Within rVV10, hexagonal W₂N₃ (uniaxial [0001] strain of +3.6%) is found to have a density of electronic states g(E) within roughly 0.2 eV on either side of the Fermi level of 0.407 states/eV per atom, a strain energy Es of 3.907 meV per atom and an axial stress under uniaxial loading (tensile positive) of 2.575 GPa.
Rh3Zn [Imm2] (+0.75% biaxial strain in the (100) plane) was studied in PBEsol, where its density of electronic states g(E) within roughly 0.2 eV on either side of the Fermi level equals 0.711 states/eV per atom, its mean magnitude of the group velocity on the Fermi surface equals 4.090 10⁵ m/s, its strain energy Es equals 2.022 meV per atom and its average in-plane stress (σxx + σyy)/2 (tensile > 0) equals 3.438 GPa.
La₂YIn₃S₆ [C2/m] was studied in r2SCAN, where its formation energy per atom equals -1.64 eV/atom.
C₂₀H₁₄F₄O₄ [P1̄] (at p = 1 GPa) was studied in r2SCAN+D3(BJ), where its theoretical minimum vertical band gap equals 2.570 eV.
Within r2SCAN, HfZr₆In [Cmmm] (Cmmm ordered phase) is found to have a density of electronic states g(E) within roughly 0.4 eV on either side of the Fermi level of 1.135 states/eV per atom and an energy relative to the ordered P4/mmm structure of 10.97 meV per atom.
Within PBEsol, NaBaAgTiS₄ [I4̄] (remark: doubtful) is found to have an orientationally averaged electronic relative permittivity εr,∞ of 6.957 and a long-wavelength index of refraction (isotropic average) of 2.638.
SrNiPdInSi [Pma2] was studied in r2SCAN, where its formation energy per atom equals -0.60 eV/atom.
Within r2SCAN, Ag₂InF₅ [Cmcm] (+1% biaxial (010) strain at constant perpendicular cell length) is found to have a theoretical minimum vertical band gap of 1.650 eV.
Within HSEsol, LuGa₂Al₂ [I4/mmm] is found to have a density of electronic states g(E) within roughly 0.2 eV on either side of the Fermi level of 0.290 states/eV per atom.
Within GW (G₀W₀@HSE06), CdHfSi₂O₇ [C2] is found to have a theoretical minimum vertical band gap of 6.603 eV and an optical transition energy (median) of 13.83 eV.
Nb₅W₄ [I4/mmm] (-0.5% (001) biaxial strain) was studied in MACE-MPA-0 (machine-learned potential), where its average volume per atom equals 17.1 Å³/atom.
Within LAK, Mg₆GaAl [P4/mmm] is found to have a density of electronic states g(E) within roughly 0.2 eV on either side of the Fermi level of 0.362 states/eV per atom.